{"formula": "Sn5S4Se6", "sg": "P-3m1", "case": "P substituting for S (site 2 of 2), 25% P", "xc": "LDA", "calculated HOMO-LUMO gap [eV]": 0.000}
{"formula": "cotunnite-type SrH2", "sg": "Pnma", "case": "(001) surface, 18.0 Å film", "xc": "r²SCAN", "electron affinity (EA) [eV]": 1.01}
{"formula": "CoPd", "sg": "P-6m2", "case": "(11-20) surface, film 5.3 angstroms in thickness", "xc": "PBE", "remark": "doubtful: it includes the strain energy of another functional's geometry", "surface energy [J/m2]": 1.96}
{"formula": "zinc blende aluminum monophosphide", "sg": "F-43m", "xc": "GFN1-xTB (tight binding)", "B0 [GPa]": 68, "lab value": "bulk modulus = 95 GPa"}
{"formula": "AuCuI2", "sg": "P3m1", "case": "(11-20) surface, 6.7 Å film", "xc": "PBE", "average distance from each atom to its closest neighbor [Å]": 2.607, "distance between the top and bottom atomic planes of the slab [Å]": 4.894, "smallest interatomic separation [Å]": 2.565}
{"formula": "Li4SSe", "sg": "R-3m", "case": "P substituting for S, 1 in 4", "xc": "PBEsol", "cell spin magnetic moment [Bohr magnetons]": 1, "max. atomic spin moment ms [Bohr magnetons]": 0.359}
{"formula": "AuNi2Pd", "sg": "Pmm2", "xc": "PBEsol", "remark": "doubtful: the average over energy may be far from the value at the Fermi level itself, and can even change the other way", "density of states within about 0.4 eV of the Fermi energy [states/eV per atom]": 1.463, "spin polarization P close to the Fermi level [%]": -65.74}
{"formula": "zinc-blende GaN", "sg": "F-43m", "case": "(110) surface, 8.0 Å film", "xc": "PBE0@PBE", "calculated minimum direct band gap [eV]": 3.524, "lab value": "bulk GaN (zincblende, F-43m): band gap = 3.3 eV (0 K, direct)"}
{"formula": "diamond cubic elemental silicon", "xc": "HSE06@PBE", "calculated Eg [eV]": 1.13, "lab value": "band gap = 1.1 eV (crystalline)"}
{"formula": "ordered AlP0.5As0.5", "sg": "R3m", "case": "(11-20) surface, film 9.9 angstroms in thickness", "xc": "RPBE", "ionization potential [eV]": 5.42}
{"formula": "RuSiV", "sg": "F-43m", "case": "(110) surface, film 4.0 angstroms in thickness", "xc": "PBEsol", "calculated Eg [eV]": 0.00}
{"formula": "Al3Pd4Si", "sg": "R3", "case": "neutral vacancy on the Pd sublattice (V_Pd) (next to 5 Al, 6 Pd and 2 Si), 32 atoms/cell", "xc": "PBE", "remark": "doubtful", "density of states within about 0.4 eV of the Fermi energy [states/eV per atom]": 0.218}
{"formula": "Bi2O2Se", "sg": "I4/mmm", "case": "(101) surface, 7.5 Å film", "xc": "PBEsol", "electron affinity (EA) [eV]": 3.02}
{"formula": "La3YAl8", "sg": "P-4m2", "xc": "LDA", "remark": "doubtful: it includes the strain energy of another functional's geometry", "formation energy per atom [eV atom⁻¹]": -0.50}
{"formula": "C5Hf4W", "sg": "R-3m", "case": "substitutional Ti on the Hf site (Ti_Hf) (site 1 of 2), on 1 of 12 sublattice sites", "xc": "SevenNet-0 (machine-learned potential)", "substitution energy [eV]": 0.28}
{"formula": "Cd2SnO4", "sg": "Fd-3m", "xc": "SevenNet-l3i5 (machine-learned potential)", "formation energy per atom [eV atom⁻¹]": -1.22}
{"formula": "L12 Ag3In", "case": "neutral vacancy on the In sublattice (V_In), in the indium-rich limit, using a cell of 32 atoms", "xc": "PBEsol", "ΔEf [eV]": 0.99}
{"formula": "Hf2Se6V", "case": "2D slab", "xc": "PBE", "magnetic moment [μB/atom]": 0.13}
{"formula": "Zn6S4SeTe", "sg": "P3m1", "case": "neutral S vacancy (site 1 of 4), 36-atom cell", "xc": "HSE06@PBE", "calculated maximum bandgap in the neighbourhood of the Fermi energy [eV]": 1.052, "calculated HOMO-LUMO gap [eV]": 1.052}
{"formula": "Al3As5In3Sb", "sg": "Cm", "case": "neutral vacancy on the Al sublattice (V_Al) (site 2 of 3), 36 atoms/cell", "xc": "PBE", "average outward relaxation of the first-neighbor shell around the defect [Å]": -0.263, "maximum displacement of a host atom from its unrelaxed position [Å]": 0.439}
{"formula": "S2Se2VW", "case": "2D slab", "xc": "PBEsol", "average distance from each atom to its closest neighbor [Å]": 2.387, "geometric thickness (center to center of the outermost atoms) [Å]": 3.356, "a-axis lattice constant [Å]": 3.210, "b lattice parameter [Å]": 5.561, "average distance d_avg from S to the 3 nearest atoms [Å]": 2.355, "average distance d_avg from Se to the 3 nearest atoms [Å]": 2.499}
{"formula": "SiSSe", "case": "Bi substituting for Se in a sheet, 1 in 12", "xc": "PBE+D3(BJ)", "remark": "doubtful", "work function [eV]": 4.97}
{"formula": "chalcopyrite copper indium disulfide", "case": "(110) surface, film 3.9 angstroms in thickness", "xc": "HSE03", "calculated minimum direct band gap [eV]": 2.250, "lab value": "bulk CuInS2 (I-42d): band gap = 1.57 eV"}
{"formula": "Sb2Se2Te", "sg": "R-3m", "case": "2D slab, layer count 1", "xc": "HSE06", "calculated Eg [eV]": 1.23}